Simulation summary

Within a switching path (energies and Berry phases in r2SCAN+D4), orthorhombic TaO2(OH) (space group Ima2) is found to have an ideal switching field of 10.6 MV/cm.

Within a switching path, TlOH·H2O (space group Pc) is found to have an ideal switching field of 19.0 MV/cm.

rhombohedral Pb2DyTaO6 (space group R3) was studied in a switching path (energies and Berry phases in r2SCAN), where its ideal switching field equals 4.9 MV/cm.

Within a symmetry test for polarity (on r2SCAN's structure), tetragonal CuFe2InSe4 (space group I-42m) is found to have an ideal switching field of 0.0 MV/cm.